Relaxed structures from a DFT study of the reaction O-W(NtBu)2(NMe2)* + NH3 → O-W(NtBu)(NH2)(NHtBu)(NMe2)* (addition across a double bond; following O-H* + W(NtBu)2(NMe2)2 → O-W(NtBu)2(NMe2)* + HNMe2; the grafted W is bonded to one O of the surface) on α-cristobalite SiO2(101) with 4.9 single silanols per nm²

They can include metastable forms, forms that only their symmetry keeps from distorting, and reference structures, such as a clean host or a free molecule. Many lattices were held, and may come from another functional. Learned potentials proposed many of the starting structures, and made any amorphous part.

A slab (10 C, 42 H, 4 N, 64 O, 32 Si and 1 W atoms), relaxed in r2SCAN+rVV10 with the first 40 atoms held:
153
Lattice="12.8567 0 0 -2.0524 12.6918 0 0 0 27.5" pbc="T T F"
H 7.08 2.814 6
H 3.353 5.987 6
H -0.375 9.16 6
H 8.755 12.333 6
H 1.73 0.184 6.474
H 10.859 3.357 6.474
H 7.132 6.53 6.474
H 3.405 9.703 6.474
O 5.86 1.102 7.332
O 2.133 4.275 7.332
O 11.262 7.448 7.332
O 7.535 10.621 7.332
Si 6.589 2.542 7.355
Si 2.862 5.715 7.355
Si -0.866 8.888 7.355
Si 8.264 12.061 7.355
Si 2.254 0.294 7.843
O 9.266 0.518 7.774
Si 11.383 3.467 7.843
O 5.539 3.691 7.774
Si 7.656 6.64 7.843
O 1.812 6.864 7.774
Si 3.929 9.813 7.843
O 10.942 10.037 7.774
O 0 2.816 7.898
O 9.129 5.989 7.898
O 5.402 9.162 7.898
O 1.675 12.335 7.898
Si 5.232 0.017 8.345
O 2.383 1.84 8.29
Si 1.505 3.19 8.345
O 11.512 5.013 8.29
Si 10.634 6.363 8.345
O 7.785 8.186 8.29
Si 6.907 9.536 8.345
O 4.058 11.358 8.29
O 7.806 2.577 8.414
O 4.078 5.75 8.414
O 0.351 8.923 8.414
O 9.48 12.096 8.414
Si 9.102 1.718 8.849
Si 1.648 8.062 8.846
O 10.409 2.67 8.868
Si 5.379 4.894 8.852
O 6.681 5.85 8.865
O 2.951 9.02 8.869
Si 10.781 11.242 8.852
O -0.769 12.191 8.868
O 1.574 3.834 9.821
O 10.652 6.999 9.831
O 6.952 10.189 9.818
O 5.219 0.611 9.851
O 8.873 1.133 10.337
O 1.427 7.444 10.321
O 5.199 4.326 10.352
O 10.587 10.695 10.362
O 0.177 2.09 11.168
O 5.49 8.518 11.198
Si 4.641 0.408 11.346
Si 0.924 3.527 11.259
O 9.268 5.308 11.279
Si 10.034 6.733 11.297
Si 6.304 9.919 11.264
O 1.82 11.677 11.441
O -0.145 4.692 11.596
O 5.292 11.119 11.635
O 3.633 1.614 11.709
O 9.021 7.931 11.677
Si 9.442 1.314 11.841
Si 1.972 7.604 11.833
O 10.923 0.682 11.943
Si 5.719 4.535 11.874
Si -1.747 10.86 11.885
O 3.456 6.99 11.981
O 7.178 3.88 12.077
O -0.284 10.203 12.063
O 9.568 2.872 12.242
O 2.095 9.164 12.227
Si 12.434 1.103 12.308
O 5.865 6.103 12.251
Si 4.976 7.446 12.303
O 5.863 0.456 12.406
O 2.059 3.56 12.407
Si 8.72 4.243 12.379
O 11.23 6.734 12.389
O 7.468 9.904 12.382
Si 1.259 10.531 12.432
O -1.622 12.412 12.351
Si -0.333 5.826 12.735
Si 3.419 2.777 12.828
O 4.668 3.799 12.849
O 0.957 6.807 12.811
Si 8.802 9.088 12.795
Si 5.105 12.255 12.775
O 8.464 0.511 12.85
O 10.076 10.085 12.857
O 12.533 1.893 13.728
O 5.19 8.083 13.786
O 8.858 4.861 13.873
H 4.869 8.977 13.962
O 1.421 10.983 13.974
H -0.436 4.162 14.201
H 9.752 5.04 14.191
O -0.632 5.11 14.168
O 4.865 11.505 14.204
O 3.294 2.192 14.327
O 8.65 8.484 14.291
H 0.321 1.519 14.375
H 7.86 7.958 14.458
H 2.497 1.695 14.575
H 4.016 11.688 14.621
H 3.334 6.669 14.779
H -0.182 8.039 14.759
H -1.031 12.291 14.862
H 10.966 8.467 14.97
N 1.22 0.408 15.449
H 1.726 6.259 15.403
C -0.931 8.365 15.485
C 2.763 6.456 15.684
W 1.272 10.224 15.761
H 2.091 0.173 15.936
N 2.283 8.81 16.036
H 3.178 5.554 16.145
N -0.543 9.642 16.087
H 0.499 0.421 16.166
H 4.908 8.13 16.207
H -1.025 7.585 16.252
H 10.366 10.301 16.519
H 5.851 0.398 16.597
H 4.392 1.392 16.704
C 2.844 7.632 16.662
N 1.59 11.549 16.892
C -1.535 10.123 17.029
C 4.296 7.885 17.075
C 5.076 0.762 17.279
H 4.71 6.986 17.541
H -1.194 11.044 17.502
H 0.963 7.13 17.624
H 4.352 8.704 17.795
H 11.143 9.372 17.813
C 2.002 7.318 17.906
H 4.02 10.982 17.931
C 2.287 12.276 17.928
H 5.562 1.375 18.043
H 2.58 0.763 18.419
H 2.392 6.429 18.41
H 2.027 8.158 18.607
C 3.283 11.362 18.642
C 3.293 0.102 18.92
H 2.767 10.51 19.091
H 3.808 11.91 19.43
H 0.691 11.96 19.364
H 3.776 0.667 19.722

A slab (10 C, 42 H, 4 N, 64 O, 32 Si and 1 W atoms), relaxed in r2SCAN+rVV10 with the first 40 atoms held:
153
Lattice="12.8567 0 0 -2.0524 12.6918 0 0 0 27.5" pbc="T T F"
H 7.08 2.814 6
H 3.353 5.987 6
H -0.375 9.16 6
H 8.755 12.333 6
H 1.73 0.184 6.474
H 10.859 3.357 6.474
H 7.132 6.53 6.474
H 3.405 9.703 6.474
O 5.86 1.102 7.332
O 2.133 4.275 7.332
O 11.262 7.448 7.332
O 7.535 10.621 7.332
Si 6.589 2.542 7.355
Si 2.862 5.715 7.355
Si -0.866 8.888 7.355
Si 8.264 12.061 7.355
Si 2.254 0.294 7.843
O 9.266 0.518 7.774
Si 11.383 3.467 7.843
O 5.539 3.691 7.774
Si 7.656 6.64 7.843
O 1.812 6.864 7.774
Si 3.929 9.813 7.843
O 10.942 10.037 7.774
O 0 2.816 7.898
O 9.129 5.989 7.898
O 5.402 9.162 7.898
O 1.675 12.335 7.898
Si 5.232 0.017 8.345
O 2.383 1.84 8.29
Si 1.505 3.19 8.345
O 11.512 5.013 8.29
Si 10.634 6.363 8.345
O 7.785 8.186 8.29
Si 6.907 9.536 8.345
O 4.058 11.358 8.29
O 7.806 2.577 8.414
O 4.078 5.75 8.414
O 0.351 8.923 8.414
O 9.48 12.096 8.414
Si 1.651 8.065 8.85
Si 10.78 11.24 8.847
Si 9.101 1.719 8.85
O 10.409 2.669 8.868
Si 5.378 4.892 8.852
O 6.68 5.849 8.865
O 2.953 9.021 8.868
O -0.772 12.192 8.869
O 5.234 0.631 9.841
O 1.568 3.834 9.822
O 10.646 6.995 9.832
O 6.959 10.181 9.821
O 8.867 1.137 10.339
O 5.188 4.31 10.344
O 1.45 7.483 10.344
O 10.578 10.664 10.344
O 0.125 2.126 11.162
O 5.492 8.518 11.218
Si 4.621 0.402 11.317
Si 0.917 3.541 11.265
O 9.244 5.319 11.287
Si 10.022 6.739 11.297
Si 6.306 9.92 11.266
O 1.806 11.662 11.343
O -0.13 4.725 11.609
O 5.294 11.125 11.618
O 3.607 1.596 11.686
O 9.014 7.946 11.669
Si 9.412 1.325 11.85
Si 5.69 4.512 11.872
Si 1.967 7.651 11.867
Si 11.094 10.859 11.862
O 10.89 0.691 11.973
O 7.157 3.869 12.079
O 3.45 7.044 12.054
O -0.299 10.217 12.069
O 9.546 2.882 12.248
O 5.84 6.081 12.24
Si 12.41 1.111 12.287
Si 4.993 7.445 12.33
O 2.074 9.207 12.294
O -1.64 12.425 12.267
O 5.822 0.422 12.403
O 2.043 3.531 12.417
Si 8.692 4.251 12.382
O 11.215 6.746 12.392
O 7.458 9.906 12.399
Si 1.239 10.586 12.408
Si -0.338 5.857 12.747
Si 3.401 2.729 12.846
O 4.639 3.776 12.841
O 0.942 6.846 12.828
Si 8.801 9.093 12.797
Si 5.082 12.249 12.766
O 8.425 0.525 12.853
O 10.062 10.106 12.852
O 12.535 1.844 13.741
O 5.287 8.055 13.813
O 8.827 4.87 13.877
O 1.41 11.189 13.895
H 5.126 8.995 13.964
H 0.471 1.584 14.244
H -0.409 4.215 14.245
O -0.646 5.15 14.183
H 9.72 5.053 14.196
O 4.852 11.492 14.198
O 3.274 2.114 14.315
O 8.673 8.48 14.292
H -0.949 12.438 14.314
H 2.639 1.336 14.526
H 7.908 7.916 14.452
H 3.946 11.54 14.526
H 2.858 8.069 14.632
N 1.675 0.127 15.065
H 11.079 8.573 15.37
H 1.529 7.273 15.487
H 10.167 10.999 15.539
C 2.552 7.636 15.583
H -0.053 8.327 15.674
H 1.017 0.427 15.781
H 3.199 6.779 15.787
W 0.913 11.16 15.755
C -0.949 8.809 16.05
H 4.569 9.593 16.069
N -0.784 10.261 16.107
N 1.959 9.857 16.317
C 10.785 10.872 16.435
H 3.086 0.783 16.539
H 5.849 1.308 16.553
C 2.693 8.674 16.705
H 4.749 8.057 16.927
C 4.185 8.992 16.896
H 10.905 11.832 16.933
N 1.5 12.634 16.868
H -1.2 8.4 17.038
H 4.568 2.372 17.138
H 10.243 10.21 17.12
C 5.252 1.57 17.431
H 4.01 11.673 17.43
H 4.363 9.533 17.825
C 4.48 0.349 17.94
H 1.061 7.852 17.883
C 2.111 8.121 18.01
H 5.92 1.951 18.208
H 2.664 7.225 18.306
C 3.391 11.929 18.292
H 2.855 11.035 18.614
H 2.188 8.856 18.815
H 2.931 1.525 18.914
H 4.049 12.251 19.104
C 3.64 0.73 19.164
H 1.023 12.557 19.522
H 4.282 1.089 19.973

A slab (10 C, 42 H, 4 N, 64 O, 32 Si and 1 W atoms), relaxed in r2SCAN+rVV10 with the first 40 atoms held:
153
Lattice="12.8567 0 0 -2.0524 12.6918 0 0 0 27.5" pbc="T T F"
H 7.08 2.814 6
H 3.353 5.987 6
H -0.375 9.16 6
H 8.755 12.333 6
H 1.73 0.184 6.474
H 10.859 3.357 6.474
H 7.132 6.53 6.474
H 3.405 9.703 6.474
O 5.86 1.102 7.332
O 2.133 4.275 7.332
O 11.262 7.448 7.332
O 7.535 10.621 7.332
Si 6.589 2.542 7.355
Si 2.862 5.715 7.355
Si -0.866 8.888 7.355
Si 8.264 12.061 7.355
Si 2.254 0.295 7.843
O 9.267 0.518 7.773
Si 11.383 3.467 7.843
O 5.539 3.691 7.773
Si 7.656 6.64 7.843
O 1.812 6.864 7.773
Si 3.929 9.813 7.843
O 10.941 10.037 7.773
O 0 2.816 7.898
O 9.129 5.989 7.898
O 5.402 9.162 7.898
O 1.675 12.335 7.898
Si 5.232 0.017 8.345
O 2.383 1.84 8.29
Si 1.505 3.19 8.345
O 11.512 5.013 8.29
Si 10.634 6.363 8.345
O 7.785 8.186 8.29
Si 6.907 9.536 8.345
O 4.058 11.358 8.29
O 7.806 2.577 8.414
O 4.078 5.75 8.414
O 0.351 8.923 8.414
O 9.481 12.096 8.414
Si 10.78 11.239 8.849
Si 9.108 1.721 8.852
O 10.408 2.679 8.865
Si 5.377 4.89 8.852
O 6.679 5.847 8.866
Si 1.651 8.066 8.856
O 2.955 9.019 8.865
O -0.774 12.194 8.866
O 5.218 0.64 9.839
O 1.53 3.857 9.808
O 10.666 7.001 9.825
O 6.922 10.168 9.83
O 5.188 4.284 10.339
O 10.57 10.663 10.342
O 8.94 1.154 10.356
O 1.452 7.502 10.358
O 0.108 2.147 11.195
Si 0.858 3.585 11.24
O 9.176 5.339 11.214
O 5.434 8.529 11.244
Si 4.58 0.397 11.305
Si 9.976 6.748 11.254
Si 6.241 9.935 11.272
O 1.737 11.674 11.293
O -0.194 4.767 11.575
O 8.959 7.957 11.581
O 5.252 11.162 11.607
O 3.572 1.609 11.678
Si 9.418 1.375 11.889
Si 5.654 4.517 11.872
Si 1.914 7.695 11.901
Si 11.059 10.86 11.871
O 7.125 3.908 12.146
O 3.384 7.071 12.142
O -0.342 10.212 12.1
O 10.894 0.78 12.154
O 5.779 6.092 12.193
O 9.522 2.944 12.267
O 2.022 9.248 12.322
O -1.663 12.422 12.264
O 5.765 0.412 12.407
Si 12.451 1.131 12.357
O 2.015 3.633 12.36
Si 8.668 4.308 12.365
O 11.121 6.749 12.4
Si 4.934 7.458 12.359
O 7.401 9.917 12.402
Si 1.191 10.637 12.422
Si -0.408 5.883 12.732
Si 8.735 9.071 12.735
O 8.372 0.594 12.836
Si 3.319 2.768 12.787
O 4.601 3.762 12.841
O 0.857 6.885 12.829
O 9.988 10.091 12.815
Si 5.056 12.278 12.771
O -0.132 1.848 13.801
O 8.896 5.02 13.822
O 5.151 8.07 13.847
O 1.383 11.322 13.853
H 0.803 1.855 14.079
H 9.811 4.993 14.14
O -0.737 5.138 14.148
H 6.056 8.289 14.105
O 2.885 2.177 14.228
H -0.411 4.233 14.24
H 8.675 7.394 14.213
O 8.464 8.336 14.165
O 4.95 11.607 14.241
H 4.117 11.182 14.484
H 3.433 1.544 14.772
H 6.46 1.532 14.779
H 2.885 8.101 14.822
H 5.345 2.869 15.109
H -0.73 9.642 15.142
H 10.592 10.513 15.119
C 6.026 2.149 15.566
H 1.385 7.755 15.708
C -1.341 10.368 15.688
H 12.545 0.128 15.801
C 2.47 7.86 15.801
W 1.352 11.61 15.773
N 4.255 0.502 15.944
N -0.632 11.628 15.85
H 6.834 2.708 16.048
H 4.79 9.366 15.991
H 2.891 6.903 16.121
N 2.27 10.205 16.311
C -1.474 12.656 16.421
H 1.117 0.914 16.484
H 4.769 12.426 16.545
C 5.301 1.278 16.599
H 11.241 9.924 16.661
C 2.82 8.97 16.799
C 4.338 9.106 16.948
H 3.855 2.801 17.156
C 6.322 0.366 17.282
H 4.774 8.162 17.288
H -1.831 12.385 17.432
C 4.635 2.201 17.632
H 4.581 9.888 17.673
H 7.077 0.967 17.797
H 3.796 12.404 18.022
H 5.375 2.878 18.068
H 1.101 8.585 18.07
N 0.959 11.878 18.062
C 2.189 8.656 18.162
H 2.49 0.03 18.278
H 0.437 11.082 18.415
H 4.186 1.63 18.451
H 2.563 7.7 18.542
H 1.84 11.918 18.564
H 2.439 9.43 18.895

A slab (10 C, 42 H, 4 N, 64 O, 32 Si and 1 W atoms), relaxed in r2SCAN+rVV10 with the first 40 atoms held:
153
Lattice="12.8567 0 0 -2.0524 12.6918 0 0 0 27.5" pbc="T T F"
H 7.08 2.814 6
H 3.353 5.987 6
H -0.375 9.16 6
H 8.755 12.333 6
H 1.73 0.184 6.474
H 10.859 3.357 6.474
H 7.132 6.53 6.474
H 3.405 9.703 6.474
O 5.86 1.102 7.332
O 2.133 4.275 7.332
O 11.262 7.448 7.332
O 7.535 10.621 7.332
Si 6.589 2.542 7.355
Si 2.862 5.715 7.355
Si -0.866 8.888 7.355
Si 8.264 12.061 7.355
Si 2.254 0.295 7.843
O 9.267 0.518 7.773
Si 11.383 3.467 7.843
O 5.539 3.691 7.773
Si 7.656 6.64 7.843
O 1.812 6.864 7.773
Si 3.929 9.813 7.843
O 10.941 10.037 7.773
O 0 2.816 7.898
O 9.129 5.989 7.898
O 5.402 9.162 7.898
O 1.675 12.335 7.898
Si 5.232 0.017 8.345
O 2.383 1.84 8.29
Si 1.505 3.19 8.345
O 11.512 5.013 8.29
Si 10.634 6.363 8.345
O 7.785 8.186 8.29
Si 6.907 9.536 8.345
O 4.058 11.358 8.29
O 7.806 2.577 8.414
O 4.078 5.75 8.414
O 0.351 8.923 8.414
O 9.481 12.096 8.414
Si 10.776 11.239 8.845
Si 9.108 1.72 8.852
O 10.409 2.677 8.866
Si 5.378 4.891 8.854
O 6.681 5.846 8.866
Si 1.651 8.068 8.861
O 2.957 9.019 8.865
O -0.774 12.189 8.868
O 1.538 3.846 9.814
O 10.67 6.996 9.827
O 6.952 10.177 9.82
O 5.216 0.615 9.851
O 10.524 10.651 10.325
O 8.929 1.155 10.356
O 5.186 4.309 10.351
O 1.46 7.54 10.38
O 0.133 2.11 11.188
Si 0.879 3.551 11.249
O 9.221 5.291 11.209
O 5.469 8.484 11.175
Si 6.257 9.901 11.242
Si 4.599 0.362 11.328
Si 9.994 6.715 11.257
O 1.748 11.644 11.329
O -0.176 4.729 11.594
O 8.949 7.897 11.594
O 5.239 11.105 11.568
O 3.603 1.578 11.711
Si 11.037 10.818 11.847
Si 9.413 1.346 11.89
Si 5.658 4.519 11.887
Si 1.913 7.715 11.929
O -0.362 10.16 12.009
O 10.896 0.756 12.126
O 7.135 3.916 12.136
O 3.397 7.118 12.157
Si 12.455 1.093 12.34
O 9.51 2.906 12.305
O 5.773 6.089 12.253
Si 4.954 7.476 12.344
O -1.676 12.374 12.261
O 5.794 0.362 12.42
O 2.035 3.592 12.37
Si 8.681 4.287 12.369
O 11.144 6.727 12.397
O 1.989 9.253 12.423
O 7.404 9.889 12.383
Si 1.128 10.633 12.446
Si -0.39 5.856 12.739
Si 8.725 9.029 12.731
O 8.379 0.537 12.827
Si 3.346 2.742 12.812
O 0.877 6.854 12.837
O 9.99 10.031 12.803
Si 5.076 12.202 12.754
O 4.621 3.746 12.854
O -0.136 1.812 13.784
O 8.906 5.018 13.817
O 5.212 8.197 13.783
O 1.136 11.365 13.863
H 0.787 1.774 14.091
H 9.818 4.985 14.144
H 6.134 8.254 14.075
O -0.726 5.121 14.159
H 8.662 7.374 14.23
O 8.413 8.305 14.16
H 4.681 10.541 14.192
O 4.986 11.457 14.19
O 2.93 2.168 14.263
H -0.404 4.214 14.251
H 6.459 1.29 14.81
H 3.471 1.523 14.794
H 3.013 8.227 15.02
H -1.336 10.212 15.029
H 10.223 11.41 14.974
H 5.462 2.689 15.238
H 0.558 7.818 15.404
C 6.105 1.901 15.639
C 11.055 11.032 15.582
W 1.09 11.654 15.783
N -0.845 12.091 15.851
N 4.233 0.383 15.997
H 12.563 0.857 16.017
H 6.97 2.376 16.112
C 3.172 8.234 16.098
H 4.027 8.881 16.31
N 1.638 10.072 16.335
H 3.415 7.215 16.417
C 0.73 7.839 16.483
H 10.627 10.618 16.511
H 4.66 12.062 16.472
C 0.595 0.507 16.553
H 1.293 1.346 16.635
C 5.348 1.037 16.657
H 0.917 6.814 16.817
C 1.921 8.748 16.809
H -0.178 8.206 16.973
C 6.301 0.004 17.259
H 4.034 2.624 17.353
H 0.264 0.222 17.569
H 7.125 0.502 17.78
C 4.804 1.961 17.758
H 3.728 12.055 17.979
N 0.746 11.958 18.095
H 5.609 2.58 18.165
C 2.157 8.788 18.325
H 2.553 0.215 18.358
H 0.012 11.336 18.418
H 4.38 1.39 18.589
H 2.985 9.463 18.562
H 1.601 11.705 18.579
H 2.41 7.792 18.7
H 1.258 9.126 18.85

A slab (10 C, 42 H, 4 N, 64 O, 32 Si and 1 W atoms), relaxed in r2SCAN+rVV10 with the first 40 atoms held:
153
Lattice="12.8567 0 0 -2.0524 12.6918 0 0 0 27.5" pbc="T T F"
H 7.08 2.814 6
H 3.353 5.987 6
H -0.375 9.16 6
H 8.755 12.333 6
H 1.73 0.184 6.474
H 10.859 3.357 6.474
H 7.132 6.53 6.474
H 3.405 9.703 6.474
O 5.86 1.102 7.332
O 2.133 4.275 7.332
O 11.262 7.448 7.332
O 7.535 10.621 7.332
Si 6.589 2.542 7.355
Si 2.862 5.715 7.355
Si -0.866 8.888 7.355
Si 8.264 12.061 7.355
Si 2.254 0.295 7.843
O 9.267 0.518 7.773
Si 11.383 3.467 7.843
O 5.539 3.691 7.773
Si 7.656 6.64 7.843
O 1.812 6.864 7.773
Si 3.929 9.813 7.843
O 10.941 10.037 7.773
O 0 2.816 7.898
O 9.129 5.989 7.898
O 5.402 9.162 7.898
O 1.675 12.335 7.898
Si 5.232 0.017 8.345
O 2.383 1.84 8.29
Si 1.505 3.19 8.345
O 11.512 5.013 8.29
Si 10.634 6.363 8.345
O 7.785 8.186 8.29
Si 6.907 9.536 8.345
O 4.058 11.358 8.29
O 7.806 2.577 8.414
O 4.078 5.75 8.414
O 0.351 8.923 8.414
O 9.481 12.096 8.414
Si 10.773 11.237 8.848
Si 9.108 1.719 8.855
O 10.408 2.677 8.864
Si 5.378 4.892 8.855
O 6.682 5.847 8.865
Si 1.651 8.066 8.854
O 2.955 9.02 8.866
O -0.774 12.186 8.868
O 5.24 0.65 9.836
O 1.523 3.834 9.819
O 10.673 7 9.825
O 6.943 10.174 9.823
O 10.506 10.657 10.331
O 8.939 1.149 10.357
O 5.187 4.324 10.358
O 1.465 7.495 10.356
O 0.127 2.111 11.233
O 9.226 5.302 11.213
O 5.501 8.479 11.214
O 1.76 11.65 11.214
Si 4.603 0.375 11.297
Si 0.875 3.55 11.263
Si 10.001 6.725 11.258
Si 6.277 9.904 11.26
O -0.173 4.732 11.613
O 8.966 7.915 11.598
O 5.249 11.096 11.601
O 3.592 1.573 11.695
Si 11.043 10.816 11.847
Si 9.414 1.344 11.896
Si 5.669 4.518 11.893
Si 1.932 7.69 11.896
O -0.345 10.16 11.95
O 10.892 0.744 12.148
O 7.146 3.913 12.124
O 3.412 7.096 12.139
O 9.522 2.908 12.295
O 5.784 6.082 12.29
O 2.026 9.249 12.312
Si 1.163 10.616 12.313
O -1.665 12.368 12.269
O 5.774 0.353 12.413
Si 12.451 1.081 12.377
O 2.046 3.6 12.368
Si 8.692 4.288 12.367
O 11.154 6.74 12.395
Si 4.961 7.468 12.367
O 7.44 9.915 12.386
Si -0.383 5.871 12.745
Si 8.747 9.037 12.746
O 8.36 0.553 12.827
Si 3.35 2.739 12.802
O 0.889 6.867 12.824
O 10.029 10.023 12.837
Si 5.062 12.209 12.769
O 4.636 3.726 12.851
O 1.233 11.353 13.734
O -0.147 1.764 13.836
O 8.907 5.013 13.817
O 5.178 8.193 13.816
H 0.778 1.755 14.138
H 6.092 8.218 14.139
O 2.931 2.157 14.25
H 9.81 4.966 14.165
O -0.721 5.169 14.179
H 8.674 7.378 14.244
O 8.408 8.304 14.163
H 4.776 10.534 14.212
O 4.93 11.487 14.215
H -0.349 4.292 14.332
H 3.495 1.553 14.805
H 6.7 1.142 15.146
H 5.612 2.547 15.143
H 3.116 8.274 15.208
H 1.406 7.808 15.321
W 1.216 11.654 15.62
C 6.174 1.858 15.779
H -1.162 10.055 15.815
H 10.37 11.227 15.829
C 2.332 7.934 15.887
N 4.218 0.421 16.016
N -0.59 12.057 16.184
H 6.919 2.438 16.331
H 2.625 6.959 16.288
C -1.538 10.955 16.309
H -0.01 0.85 16.358
N 1.74 10.197 16.444
H 1.656 1.406 16.645
C 0.957 0.585 16.803
C 5.251 1.124 16.757
H 4.489 12.094 16.945
C 2.13 8.938 17.027
H 3.971 2.856 17.054
H 4.222 9.488 17.165
H 0.085 8.301 17.385
H -1.728 10.725 17.366
C 6.062 0.138 17.595
C 4.542 2.144 17.657
C 3.428 9.114 17.817
H 0.824 0.431 17.881
C 1.01 8.445 17.95
H 6.836 0.666 18.16
H 5.275 2.7 18.248
H 3.747 8.158 18.242
H 3.85 1.639 18.337
H 3.363 12.3 18.301
H 1.289 7.489 18.403
H 3.29 9.829 18.633
H 0.818 9.163 18.749
H 1.011 11.53 18.677
N 0.573 11.852 19.538
H 1.152 12.608 19.89
H 0.66 11.095 20.208

A slab (10 C, 42 H, 4 N, 64 O, 32 Si and 1 W atoms), relaxed in r2SCAN+rVV10 with the first 40 atoms held:
153
Lattice="12.8567 0 0 -2.0524 12.6918 0 0 0 27.5" pbc="T T F"
H 7.08 2.814 6
H 3.353 5.987 6
H -0.375 9.16 6
H 8.755 12.333 6
H 1.73 0.184 6.474
H 10.859 3.357 6.474
H 7.132 6.53 6.474
H 3.405 9.703 6.474
O 5.86 1.102 7.332
O 2.133 4.275 7.332
O 11.262 7.448 7.332
O 7.535 10.621 7.332
Si 6.589 2.542 7.355
Si 2.862 5.715 7.355
Si -0.866 8.888 7.355
Si 8.264 12.061 7.355
Si 2.254 0.294 7.843
O 9.266 0.518 7.774
Si 11.383 3.467 7.843
O 5.539 3.691 7.774
Si 7.656 6.64 7.843
O 1.812 6.864 7.774
Si 3.929 9.813 7.843
O 10.942 10.037 7.774
O 0 2.816 7.898
O 9.129 5.989 7.898
O 5.402 9.162 7.898
O 1.675 12.335 7.898
Si 5.232 0.017 8.345
O 2.383 1.84 8.29
Si 1.505 3.19 8.345
O 11.512 5.013 8.29
Si 10.634 6.363 8.345
O 7.785 8.186 8.29
Si 6.907 9.536 8.345
O 4.058 11.358 8.29
O 7.806 2.577 8.414
O 4.078 5.75 8.414
O 0.351 8.923 8.414
O 9.48 12.096 8.414
Si 10.775 11.238 8.849
Si 9.109 1.72 8.854
O 10.409 2.678 8.866
Si 5.378 4.892 8.856
O 6.681 5.847 8.866
Si 1.65 8.065 8.853
O 2.955 9.019 8.867
O -0.774 12.188 8.869
O 5.244 0.655 9.834
O 1.53 3.841 9.816
O 10.672 7.002 9.825
O 6.936 10.168 9.828
O 10.52 10.663 10.337
O 8.943 1.149 10.357
O 5.187 4.32 10.357
O 1.451 7.49 10.351
O 0.129 2.116 11.218
O 9.214 5.316 11.214
O 5.5 8.483 11.241
O 1.77 11.646 11.206
Si 4.607 0.374 11.293
Si 0.878 3.555 11.257
Si 10 6.732 11.26
Si 6.279 9.906 11.273
O -0.17 4.736 11.609
O 8.975 7.93 11.602
O 5.256 11.103 11.618
O 3.589 1.566 11.693
Si 9.422 1.355 11.892
Si 5.668 4.512 11.894
Si 1.927 7.679 11.887
Si 11.054 10.828 11.854
O -0.335 10.174 11.973
O 10.898 0.752 12.148
O 7.146 3.908 12.126
O 3.405 7.072 12.115
O 9.532 2.92 12.282
O 5.781 6.075 12.29
O 2.037 9.237 12.3
Si 1.184 10.612 12.311
O -1.656 12.382 12.271
O 5.777 0.358 12.409
Si 12.457 1.094 12.37
O 2.047 3.598 12.366
Si 8.69 4.293 12.365
O 11.153 6.738 12.396
Si 4.947 7.455 12.372
O 7.446 9.92 12.394
Si -0.383 5.869 12.746
O 8.366 0.574 12.829
Si 3.347 2.732 12.799
O 0.887 6.868 12.829
Si 8.758 9.049 12.754
O 10.036 10.041 12.842
Si 5.072 12.23 12.774
O 4.636 3.716 12.851
O 1.302 11.343 13.732
O -0.136 1.791 13.823
O 8.906 5.01 13.82
O 5.117 8.153 13.838
H 0.793 1.802 14.112
O 2.918 2.146 14.243
H 9.811 4.964 14.163
O -0.719 5.157 14.175
H 6.024 8.226 14.168
O 8.436 8.319 14.175
O 4.964 11.539 14.237
H -0.366 4.269 14.309
H 8.691 7.39 14.251
H 4.622 10.639 14.273
H 3.474 1.537 14.803
H 6.63 1.281 15.129
H 2.655 7.951 15.101
H 5.509 2.658 15.197
W 1.33 11.593 15.625
C 6.101 1.961 15.798
H 1.109 7.724 15.945
H 10.591 10.744 15.869
N 4.213 0.435 16.017
H -0.015 0.492 16.143
C 2.191 7.807 16.079
H -0.837 9.724 16.095
H 4.535 9.22 16.197
N -0.488 11.802 16.25
H 6.843 2.541 16.354
N 2.023 10.185 16.406
C -1.338 10.63 16.443
H 2.563 6.868 16.5
H 1.565 1.189 16.565
C 0.91 0.33 16.709
C 5.216 1.171 16.769
H 4.55 12.215 16.92
C 2.537 8.981 17.004
H 3.837 2.816 17.11
C 4.055 9.087 17.169
H -1.59 10.515 17.505
C 6.075 0.209 17.586
H 4.449 8.171 17.62
C 4.467 2.138 17.693
H 0.657 0.239 17.774
H 4.316 9.932 17.809
H 6.811 0.762 18.176
H 5.177 2.736 18.272
H 0.788 8.774 18.278
H 3.396 12.314 18.266
H 3.83 1.583 18.387
C 1.877 8.791 18.374
H 0.611 11.57 18.691
H 2.203 7.849 18.824
H 2.158 9.609 19.043
N 0.103 11.692 19.564
H 0.362 12.604 19.925
H 0.481 11.009 20.212
